First-principles data

optB88-vdW gives a neutral N vacancy defect (next to 2 Ga and 2 In) in Ga3InN4 [Pmm2, orthorhombic] (32-atom cell, from the pure elements) (remark: doubtful: it includes the strain energy of another functional's geometry) an E_form of 2.44 eV.